Simulation summary

formula & case & theory & remark & result \\
\hline
body-centred cubic W(110) / melt-quenched W$_5$Si$_3$ / body-centred cubic W(110) structure with a W$_5$Si$_3$ thickness near 10 Å & lowest-E of 3 small models, layers in order from the bottom up, parallel close-packed rows & r²SCAN & a learned potential made the glass; the film has at least partly crystallized & net Bader charge per area of the lower W 0.7 e/nm²; net Bader charge per area of the W5Si3 -1.6 e/nm²; net Bader charge per area of the upper W 1.0 e/nm² \\
bcc W(110)/fcc Rh(111) interface & bottom-up sequence, lattice matching 5:6 (surface cells), largest strain 1.9%, in-plane rotation of close-packed rows 19° per successive crystal & r²SCAN & an idealized interface; a lower structure may exist & net Bader charge per area of the lower W 4.4 e/nm²; net Bader charge per area of the upper Rh -4.4 e/nm² \\